Calculated properties

(100)-oriented Ti$_2$Mo$_6$Al surface (C2/m), film thickness 12.1 Å by r2SCAN → density of states within about 0.2 eV of the Fermi level 0.917 states/eV per atom
(110)-oriented Zr$_2$CrZn surface (P4/mmm), film thickness 4.6 Å by r2SCAN+rVV10 (remark: doubtful: the reference from which the result counts may be unsound) → surface energy 1.68 J/m2
BaPt$_2$Zn$_2$ (I4/mmm) by HSE06 → density of states within about 0.2 eV of the Fermi level 0.276 states/eV per atom
akimotoite (MgSiO$_3$), Co atom occupying a Mg lattice site, on 1 of 8 sublattice sites by PBEsol (remark: doubtful) → theoretical widest gap near the Fermi level 1.839 eV [observed: undoped MgSiO3 (enstatite, Pbca): band gap = 8.8 eV (300 K, normal-incidence specular reflectance)]
(101)-oriented Pt$_2$Ag$_3$ surface (I4/mmm), film thickness 11.0 Å by r2SCAN → mean distance to the nearest neighbour 2.737 Å, distance between the film's outermost nuclei 9.996 Å, shortest distance between two atoms 2.588 Å
AuAlGeSe$_4$ (C2) by r2SCAN+D3(BJ) → hole mass (harmonic mean over directions) 1.272 m_e
GaAlNAs (P2221), (110) surface, 3.6 Å film by TM → theoretical smallest direct gap 2.571 eV
(010)-oriented Sr$_3$RuC$_4$ surface (C2/m), film thickness 7.5 Å by PBEsol → density of states within about 0.2 eV of the Fermi level 0.557 states/eV per atom
Ta$_2$RuNi$_5$ (Cmmm) by SevenNet-l3i5 (machine-learned potential) → volume 12.9 Å³/atom
Ag$_4$BiSb (F$\bar{4}$3m), Si atom occupying a Bi lattice site, on 1 of 4 sublattice sites by PET-OMat-S (machine-learned potential) → substitution energy 0.97 eV
Zr3Pt2PdZn3 (P-62m) by SOGGA → density of states within about 0.2 eV of the Fermi level 0.647 states/eV per atom
Pd$_7$Pb$_8$ (P2/m) by PBEsol → volume 21.6 Å³/atom